1. SrLa2SnO6 (R-3), Ba-on-Sr substitution (BaSr), substitution level 1/4: DFT (r2SCAN) cell parameter a 6.166 Å, lattice parameter c 14.53 Å, mean distance between the dopant and its 6 nearest neighbours 2.572 Å, lattice volume change on a per-atom basis 2.013 %